Calculated properties

When ScFePd6 (P4/mmm) is calculated with r²SCAN, the mean atomic volume is 15.0 Å³/atom.
When Sc3AsS2 (Immm) is calculated with r²SCAN+rVV10, the magnetic moment per atom is 0.00 μ_B/atom.